Computed values

Formula  Symmetry  Theory  Result
Li2Pb2Se3  C2/m  HSE  mean Pb–neighbor distance (5 nearest neighbors) 3.038 angstrom
monoclinic Tl$_{2}$SnPbS$_{3}$  Cm  r²SCAN  mean Pb–neighbor distance (5 nearest neighbors) 2.925 angstrom; mean Sn–neighbor distance (5 nearest neighbors) 2.851 angstrom